Compound  Case  Method  Remark  Result
substitutional F at the O site in low-density amorphous InGaZnO₄ (ρ = 5.53 g/cm³)  at an O site originally bonded to Zn at 1.98 Å, In at 2.15 Å, In at 2.40 Å, In at 2.40 Å, Fermi level at the conduction band minimum, against ½F2 and ½O2  r2SCAN meta-GGA  a learned potential made the glass; not checked against measurements; one site in one model; in a larger cell the conduction band may take its electrons  E^f (q = -1) -0.06 eV
Pca2₁ Hf₀.₅Zr₀.₅O₂ with 6.25% Eu on cation sites, compensated by vacancies on 1.56% of O sites  stress-free, one quasi-random Hf15Zr15Eu2O63 cell, single domain, axis 1 the long one and 3 along the polarization as counted from fluorite  r2SCAN+rVV10  not checked against measurements  elastic stiffness constant C44 87 GPa; elastic stiffness constant C55 82 GPa; elastic stiffness constant C66 117 GPa
amorphous HfO2 with 6.7 OH per nm²  Hf atom (bonded to 4 I, and to 2 O of the surface) of intact adsorbed HfI4, coverage 0.84 per nm²  r2SCAN ΔSCF on r2SCAN+rVV10 geometries  not checked against measurements; one small patch, and a learned potential made the glass; less sure for a transition metal in a compound  Hf 4f7/2 core-level shift with respect to Hf bound to 4 I atoms in gaseous HfI₄ -1.90 eV; ΔBE_initial(Hf 4f7/2) vs. Hf bonded to 4 I in HfI₄(g) -1.15 eV; screening contribution to the Hf 4f7/2 binding energy shift with respect to Hf bound to 4 I atoms in gaseous HfI₄ -0.75 eV
wet-etch step in which aqueous HF₂⁻ cleaves the Ge-H bond of the Ge cluster model Ge(GeH₃)₂F-H  3 further explicit waters, etchant at 1 mol/L, associative path  ωB97M-V/C-PCM//B3LYP-D4  this method missed its lab check; the change with temperature is unreliable; ωB97M-V's barriers for Ge and SiGe are far above those from measured etch rates  log10(k_Eyring/s⁻¹) per bond at 80 °C with 1 mol/L etchant -6.8
Si-I  B_Si–In_Si center, in its lowest form at each charge  r2SCAN meta-GGA  the spin is unsure  defect relaxation volume for q = 0 -4.1 Å3; formation energy sensitivity to equibiaxial tensile strain in the (001) plane for the defect with charge 0, ∂E_form/∂ε 31 meV/%; rate of change of the formation energy with uniaxial-stress tensile strain along [110], q = 0, lowest value over orientations -24 meV/%; dE_f/dε for uniaxial stress ∥ [110] (ε > 0 in tension, q = 0, max. over orientations) 53 meV/%
molybdenum deposition on the (321) face of Mo by thermal ALD cycles of (η⁵-C5H5)Mo(CO)2(NO)/O₃/H₂  doses: 10 Pa for 2 s then 100 Pa for 10 s then 100 Pa for 10 s, with 5 s purges  a mean-field microkinetic model on RPBE//rev-vdW-DF2 (worse than guessing on published processes)  this model missed its lab check; every site acts as a step edge in the model; the model has no sink for the precursor's carbon, so any that stays limits growth; saturation is unsure, as dense layers rebuild the surface; no growth of Mo, with solid Mo4O11 favoured; that may be false, as this functional puts deposition too far uphill; not yet steady; may be a numerical spike  net per-cycle Mo growth at 300 °C 0.056 atoms/nm²
amorphous SiO₂ with 4.1 OH/nm²  band of the umbrella of CH3 bonded to N (mixed with the antisymmetric deformation of CH3 bonded to N; 4 modes per cell) at the reacting site before the step O-H* + O-Hf(C5H5)(NMe2)2* → (O)2Hf(C5H5)(NMe2)* + HNMe2 (earlier: HfCp(NMe2)3 binds at O-H and loses NMe2 as HNMe2), 1.5 nm² cell  r2SCAN+rVV10  such values missed their lab check in r2SCAN+rVV10; one small patch, and a learned potential made the glass  lowest harmonic frequency in the band 1427 cm^-1; highest harmonic frequency in the band 1459 cm^-1
gaseous SbO2(OH)  name: hydroxodioxoantimony  ωB97M-V without VV10//ωB97X-D3(BJ)  not checked against measurements  mean electronic polarisability at zero frequency 7.09 Å3